When BeZn3Se4 (space group P-43m, No. 215) (uniaxial strain ∥ [001]: -1.5%) is calculated with GGA-PBEsol, the mh* (harmonic average over directions) is 0.341 m0, the E_strain is 0.929 meV per atom and the stress along the uniaxial loading direction (positive for tension) is -0.843 GPa. When VCo4Ga3 (space group P4/mmm) is calculated with GGA-PBEsol, the D_calc is 8.930 g/cm³, the mean distance to the closest neighbouring atom is 2.456 Å, the lattice parameter a is 2.843 Å, the lattice constant c is 11.41 Å and the mean V-site bond distance (CN = 8) is 2.439 Å. We ran PET-OMat-S (machine-learned potential) on Au2CdTe2 (space group P21/m) and found that its lowest ω_opt(Γ) (< 0 if imaginary) is -42.96 cm^-1. When Sn3GeS4Se4 (space group P2/m, No. 10) is calculated with PET-MAD-S 1.6+D3(BJ) (machine-learned potential), the mean atomic volume is 23.8 Å³/atom. We ran LDA on BaIrGeO6 (space group P312, No. 149) and found that its total magnetic moment per atom is 0.00 μ_B/atom. We ran PET-OMat-S (machine-learned potential) on CrV2WN4 (space group P-6m2, No. 187) and found that its B0 is 340 GPa. When Fe2Pd3Ni3 (space group Pm, No. 6) (+1.5% biaxial (001) strain at constant perpendicular cell length) is calculated with GGA-PBEsol, the total magnetic moment per atom is 1.06 μ_B/atom. We ran WC on CdZn3SnO6 (space group R3m, No. 160) (strained +2.25% in shear between [1-100] and [0001]) and found that its calculated VBM–CBM gap is 0.00 eV. We ran r²SCAN+D3(BJ) on C4H6Te4 (space group P21/c, No. 14) (remark: doubtful: the cells may differ in a second way, such as a distortion that only some of them made, so their differences needn't come from the stated change) and found that its B0 is 19 GPa. When Ti4C3O (space group Cmmm, No. 65) is calculated with MACE-MPA-0 (machine-learned potential), the formation energy is -1.39 eV atom⁻¹. We ran SCAN on Zr2TiVS8 (space group P-3m1, No. 164) (under 4 GPa) and found that its total magnetic moment per atom is 0.09 μ_B/atom. When RuCoNiAl3 (space group P-3m1, No. 164) (P-3m1 ordered phase, 100% dissimilar pairs) is calculated with SevenNet-l3i5 (machine-learned potential), the formation energy is -0.69 eV atom⁻¹.